| crystal | theory | remark | calculated energy gap including band-tail states [eV] |
|---|---|---|---|
| amorphous InGaZnO4 | HSE06 | a learned potential made the glass; this method's gaps are too narrow, to judge by measurements; larger cells give narrower gaps | 2.49 |